First-principles data

| Compound | Space group | System | Theory | Lattice thermal conductivity within one 100 nm grain (a) [W/(m K)] | Lattice thermal conductivity within one 100 nm grain (b) [W/(m K)] | Lattice thermal conductivity within one 100 nm grain (c) [W/(m K)] |
|---|---|---|---|---|---|---|
| SrAuF$_{4}$ | I4/mcm | at 300 K | DFT-r2SCAN | 2.5 | 2.5 | 3.2 |
| Ba$_{2}$ZnAsN | P2$_{1}$/m | at 300 K | r2SCAN+rVV10 | 1.4 | 2.7 | 1.3 |